Q: What does r²SCAN+rVV10 give for Br3CeCl (space group C2/m, #12)?
A: The effective mass of holes in the b direction is 1.8 m0, the effective mass of holes in a direction inclined at 8° to [10−1] is 2.4 m0 and the effective mass of holes in a direction inclined at 17° to [101] is 5.4 m0.

Q: What does r2SCAN give for GdPdSn (space group Pnma, #62)?
A: The number of 5s electrons per tin atom in filled states is 1.3, the centre of gravity of the occupied Sn 5s states with respect to the Fermi energy is -7.70 eV, the number of 5p electrons per tin atom in filled states is 3.0 and the centre of gravity of the occupied Sn 5p states with respect to the Fermi energy is -2.51 eV.